{"formula": "amorphous In-Ga-Zn-O (In:Ga:Zn = 1:4:1)", "case": "Ga atom (bonded to 5 O at 1.87 to 2.03 Å), defect-free quenched configuration #8", "xc": "DFT-r2SCAN", "remark": "such values missed their lab check; a learned potential made the glass", "⁷¹Ga C_Q [MHz]": -13.3, "asymmetry η_Q of the quadrupole coupling tensor": 0.32}
{"formula": "a-InGaZnO4", "case": "Ga atom (bonded to 5 O; 3.97 Å from the defect) at an O vacancy (charge +2; the missing O was bonded to 2 Ga and 1 Zn; nearest metals Zn at 2.1 Å, Ga at 2.4 Å, Zn at 2.9 Å, Ga at 2.9 Å and In at 3.1 Å)", "xc": "HSE06 on r2SCAN geometries", "remark": "such values missed their lab check; a learned potential made the glass", "⁷¹Ga C_Q [MHz]": -23.9}
{"formula": "a-Ga2O3", "case": "Ga atom (bonded to 4 O; 3.31 Å from the defect) at an O vacancy holding two H (charge +2; as one H on metal and a hydroxyl; the missing O was bonded to 3 Ga; nearest metals Ga at 1.9 Å, Ga at 2.3 Å, Ga at 2.5 Å, Ga at 2.7 Å and Ga at 2.9 Å)", "xc": "LAK on r2SCAN geometries", "remark": "such values missed their lab check; a learned potential made the glass", "⁷¹Ga C_Q [MHz]": 18.9}
{"formula": "amorphous oxide of In and Ga in the atomic ratio 1:1", "case": "Ga atom (bonded to 5 O; 3.75 Å from the defect) at an O vacancy with one H 4.3 Å away (charge -1; as H on metal; the missing O was bonded to 1 In and 2 Ga; the metals nearest to the vacant site are Ga at 1.6 Å, Ga at 1.7 Å, In at 1.8 Å, Ga at 2.7 Å and Ga at 4.2 Å)", "xc": "HSE06 on r2SCAN geometries", "remark": "such values missed their lab check; a learned potential made the glass; metals trap two of the electrons, and in HSE06 such forms are almost never as stable as charge +1", "⁷¹Ga C_Q [MHz]": 13.5}
{"formula": "amorphous In-Ga-Zn-O (In:Ga:Zn = 4:1:1)", "case": "Ga atom (with a share of the trapped electrons; neighbours O at 1.86, 1.91 and 1.92 Å; nearest metal Zn at 2.41 Å; 1.97 Å from the defect) at an O vacancy (charge 0; the missing O was bonded to 2 In, 1 Ga and 1 Zn; nearest metals Zn at 1.7 Å, Ga at 2.0 Å, In at 2.4 Å, In at 2.6 Å and Ga at 3.2 Å)", "xc": "HSE06 on r2SCAN geometries", "remark": "such values missed their lab check; a learned potential made the glass", "⁷¹Ga C_Q [MHz]": -20.4, "asymmetry η_Q of the quadrupole coupling tensor": 0.61}
{"formula": "amorphous oxide of Ga and Zn in the atomic ratio 2:1", "case": "Ga atom (bonded to 4 O; 3.73 Å from the defect) at an O vacancy (charge 0; the missing O was bonded to 2 Ga and 1 Zn; nearest metals Ga at 1.6 Å, Zn at 1.8 Å, Ga at 2.3 Å, Ga at 2.5 Å and Zn at 3.4 Å)", "xc": "HSE06 on r2SCAN geometries", "remark": "such values missed their lab check; a learned potential made the glass", "⁷¹Ga C_Q [MHz]": 20.1}
{"formula": "amorphous In-Ga oxide (In:Ga = 1:5)", "case": "Ga atom (bonded to 5 O; 3.70 Å from the defect) at an O vacancy (charge 0; the missing O was bonded to 3 Ga; nearest metals Ga at 1.5 Å, Ga at 1.8 Å, Ga at 2.4 Å, Ga at 2.9 Å and In at 3.6 Å)", "xc": "LAK on r2SCAN geometries", "remark": "such values missed their lab check; a learned potential made the glass", "⁷¹Ga C_Q [MHz]": 18.5}
{"formula": "amorphous In-Ga-Zn oxide (In:Ga:Zn = 2:3:1)", "case": "Ga atom (bonded to 4 O; 3.90 Å from the defect) at an O vacancy holding one H (charge -1; as H on metal; the missing O was bonded to 1 In and 2 Ga; nearest metals In at 1.8 Å, Ga at 1.8 Å, Ga at 2.4 Å, Zn at 2.8 Å and In at 2.9 Å)", "xc": "LAK on r2SCAN geometries", "remark": "such values missed their lab check; a learned potential made the glass; metals trap two of the electrons, and in HSE06 such forms are almost never as stable as charge +1", "⁷¹Ga C_Q [MHz]": 7.2}
{"formula": "amorphous oxide of In and Ga in the atomic ratio 2:1", "case": "Ga atom (bonded to 4 O; to 5 O without the defect; 3.98 Å from the defect) at an O vacancy holding two H (charge 0; as two H on metals; the missing O was bonded to 2 In and 2 Ga; nearest metals Ga at 2.0 Å, Ga at 2.0 Å, In at 2.6 Å, In at 2.6 Å and Ga at 3.5 Å)", "xc": "LAK on r2SCAN geometries", "remark": "such values missed their lab check; a learned potential made the glass", "⁷¹Ga C_Q [MHz]": 24.1}
{"formula": "amorphous Ga-Zn oxide (Ga:Zn = 1:1)", "case": "Ga atom (bonded to 5 O; 2.83 Å from the defect) at interstitial H (charge -1; as a hydroxyl; nearest metals Ga at 2.4 Å, Zn at 2.5 Å, Zn at 2.5 Å, Ga at 2.8 Å and Ga at 3.0 Å)", "xc": "HSE06 on r2SCAN geometries", "remark": "such values missed their lab check; a learned potential made the glass; metals trap two of the electrons", "⁷¹Ga C_Q [MHz]": -15.8}
{"formula": "amorphous oxide of In and Ga in the atomic ratio 1:2", "case": "Ga atom (bonded to 5 O at 1.86 to 2.07 Å), defect-free quenched configuration #4", "xc": "DFT-r2SCAN", "remark": "such values missed their lab check; a learned potential made the glass; the sign means little, as η is near 1", "⁷¹Ga C_Q [MHz]": -26.5, "asymmetry η_Q of the quadrupole coupling tensor": 0.90}
{"formula": "amorphous oxide of Ga and Zn in the atomic ratio 5:1", "case": "Ga atom (bonded to 4 O; 3.59 Å from the defect) at an O vacancy holding two H (charge 0; as two H on metals; the missing O was bonded to 3 Ga; nearest metals Ga at 1.7 Å, Ga at 1.9 Å, Ga at 2.1 Å, Zn at 2.9 Å and Ga at 3.0 Å)", "xc": "LAK on r2SCAN geometries", "remark": "such values missed their lab check; a learned potential made the glass", "⁷¹Ga C_Q [MHz]": 23.2}
{"formula": "amorphous In-Ga-Zn-O (In:Ga:Zn = 2:1:2)", "case": "Ga atom (bonded to 4 O at 1.81 to 1.86 Å), defect-free quenched configuration #5", "xc": "DFT-r2SCAN", "remark": "such values missed their lab check; a learned potential made the glass", "⁷¹Ga C_Q [MHz]": -11.3, "asymmetry η_Q of the quadrupole coupling tensor": 0.43}
{"formula": "amorphous In-Ga-Zn-O (In:Ga:Zn = 3:2:1)", "case": "Ga atom (with a share of the trapped electrons; neighbours O at 1.84, 1.91 and 1.96 Å; nearest metal Ga at 2.54 Å; 3.81 Å from the defect) at an O vacancy holding one H (charge -1; as H on metal; the missing O was bonded to 2 In and 2 Ga; nearest metals Ga at 1.7 Å, Ga at 1.9 Å, In at 2.9 Å, In at 3.4 Å and In at 3.4 Å)", "xc": "LAK on r2SCAN geometries", "remark": "such values missed their lab check; a learned potential made the glass; it may ionize in a larger cell; metals trap two of the electrons, and in HSE06 such forms are almost never as stable as charge +1; includes a lasting rearrangement of the glass", "⁷¹Ga C_Q [MHz]": 15.6, "asymmetry η_Q of the quadrupole coupling tensor": 0.63}
{"formula": "amorphous In-Ga-Zn-O (In:Ga:Zn = 1:3:2)", "case": "Ga atom (bonded to 4 O; 3.60 Å from the defect) at an O vacancy holding one H (charge -1; as H on metal; the missing O was bonded to 2 Ga and 1 Zn; nearest metals Ga at 1.6 Å, Zn at 1.7 Å, Ga at 1.9 Å, Ga at 2.9 Å and Zn at 3.4 Å)", "xc": "HSE06 on r2SCAN geometries", "remark": "such values missed their lab check; a learned potential made the glass; it may ionize in a larger cell; metals trap two of the electrons, and in HSE06 such forms are almost never as stable as charge +1", "⁷¹Ga C_Q [MHz]": 19.5}
{"formula": "amorphous oxide of In and Ga in the atomic ratio 3:1", "case": "Ga atom (bonded to 5 O; 3.98 Å from the defect) at interstitial H (charge +1; as a hydroxyl; nearest metals In at 2.6 Å, In at 2.6 Å, In at 2.6 Å, In at 2.8 Å and In at 3.2 Å)", "xc": "HSE06 on r2SCAN geometries", "remark": "such values missed their lab check; a learned potential made the glass; includes a lasting rearrangement of the glass", "⁷¹Ga C_Q [MHz]": 22.3}
{"formula": "amorphous In-Ga-Zn-O (In:Ga:Zn = 1:3:6)", "case": "Ga atom (bonded to 4 O; 3.29 Å from the defect) at an O vacancy holding two H (charge +2; as one H on metal and a hydroxyl; the missing O was bonded to 1 Ga and 3 Zn; nearest metals Ga at 1.6 Å, Zn at 2.1 Å, Zn at 2.1 Å, Zn at 2.6 Å and In at 3.4 Å)", "xc": "HSE06 on r2SCAN geometries", "remark": "such values missed their lab check; a learned potential made the glass; the sign means little, as η is near 1", "⁷¹Ga C_Q [MHz]": -13.5}
{"formula": "amorphous In-Ga-Zn-O (In:Ga:Zn = 1:1:2)", "case": "Ga atom (bonded to 4 O; 3.60 Å from the defect) at interstitial H (charge -1; as H on metal; nearest metals Zn at 1.6 Å, Ga at 1.8 Å, Zn at 2.9 Å, Ga at 3.0 Å and Ga at 3.3 Å)", "xc": "DFT-r2SCAN", "remark": "such values missed their lab check; a learned potential made the glass; usually not the lowest form at this charge; includes a lasting rearrangement of the glass", "⁷¹Ga C_Q [MHz]": -11.5, "asymmetry η_Q of the quadrupole coupling tensor": 0.60}
{"formula": "amorphous In-Ga-Zn oxide (In:Ga:Zn = 1:1:4)", "case": "Ga atom (bonded to 4 O; 3.27 Å from the defect) at an O vacancy holding one H (charge -1; as H on metal; the missing O was bonded to 1 In, 1 Ga and 2 Zn; nearest metals Ga at 1.9 Å, Zn at 2.1 Å, In at 2.4 Å, Zn at 2.6 Å and In at 3.3 Å)", "xc": "DFT-r2SCAN", "remark": "such values missed their lab check; a learned potential made the glass; it may ionize in a larger cell; metals trap two of the electrons, and in HSE06 such forms are almost never as stable as charge +1", "⁷¹Ga C_Q [MHz]": -13.6, "asymmetry η_Q of the quadrupole coupling tensor": 0.69}
{"formula": "amorphous In-Ga-Zn-O (In:Ga:Zn = 5:1:6)", "case": "Ga atom (with a share of the trapped electrons; neighbours O at 1.88, 1.91, 2.04 and 2.12 Å; nearest metal In at 2.75 Å; 2.75 Å from the defect) at interstitial H (charge -1; as a hydroxyl; nearest metals Zn at 2.4 Å, Zn at 2.4 Å, Zn at 2.4 Å, Ga at 2.6 Å and In at 2.7 Å)", "xc": "LAK on r2SCAN geometries", "remark": "such values missed their lab check; a learned potential made the glass; it may ionize in a larger cell; metals trap two of the electrons, and in HSE06 such forms are almost never as stable as charge +1; includes a lasting rearrangement of the glass", "⁷¹Ga C_Q [MHz]": 12.4, "asymmetry η_Q of the quadrupole coupling tensor": 0.71}
{"formula": "amorphous In-Ga-Zn-O (In:Ga:Zn = 1:2:1)", "case": "Ga atom (bonded to 4 O; to 5 O without the defect; 2.81 Å from the defect) at interstitial H (charge -1; as H on metal; nearest metals Ga at 1.5 Å, Ga at 2.6 Å, Ga at 2.8 Å, Ga at 3.4 Å and Zn at 3.4 Å)", "xc": "HSE06 on r2SCAN geometries", "remark": "such values missed their lab check; a learned potential made the glass; usually not the lowest form at this charge; includes a lasting rearrangement of the glass", "⁷¹Ga C_Q [MHz]": 24.1}
{"formula": "amorphous oxide of Ga and Zn in the atomic ratio 1:2", "case": "Ga atom (bonded to 4 O; 3.30 Å from the defect) at an O vacancy holding two H (charge 0; as two H on metals; the missing O was bonded to 2 Ga and 1 Zn; nearest metals Zn at 1.7 Å, Ga at 2.3 Å, Ga at 2.3 Å, Zn at 3.4 Å and Ga at 3.4 Å)", "xc": "LAK on r2SCAN geometries", "remark": "such values missed their lab check; a learned potential made the glass", "⁷¹Ga C_Q [MHz]": 10.5}